First-principles data

Crystal, Symmetry, Case, Theory, Result
aluminium nitride, "P63mc, #186", "interstitial Li at the threading screw (c-type) dislocation, pure screw, b = [0001] along its own line, minimum-energy core found, single defect in a cell 10.0 Å long along the line", DFT-r2SCAN, "d_min(Li–X) in bulk, X = any neighboring atom, charge state +1 1.92 Å; Löwdin atomic charge on Li in the bulk (q = +1) 0.85 e"
gallium mononitride, "P63mc, #186", "Li on Ga's site at the perfect basal screw dislocation, Burgers vector 1/3⟨11-20⟩, line along ⟨11-20⟩, core structure: shuffle set, in the middle of a six-membered ring, one defect per 12.7 Å of line", DFT-r2SCAN, "d_min(Li–X) in bulk, X = any neighboring atom, charge state -2 2.03 Å; Löwdin atomic charge on Li in the bulk (q = -2) 0.78 e"